Simulation summary

O interstitial near the amorphous HfO2/amorphous InGaZn4O7 interface (depth of 4.0 Å in amorphous InGaZn4O7 from interface 2, 1 O neighbor(s) in charge state +2, 4 Zn neighbor(s) in charge state -2) was studied in r2SCAN (remark: one site in one model; the glass itself may hold the carrier; not converged with the cell's size; the same calculation in HSE06 missed its lab check), where its E(+2/+1) − EV, with EV of amorphous InGaZn4O7 equals 0.37 eV and its E(+1/0) − EV, with EV of amorphous InGaZn4O7 equals 0.43 eV. Within HSE06, C substituting for O, with H added, near the a-Al2O3/a-InGaZn4O7 interface (a-Al2O3 side of interface 1, d = 0.3 Å) (remark: one site in one model; this method missed its lab check) is found to have an E(+1/-1) − EV, with EV of amorphous InGaZn4O7 of 2.37 eV.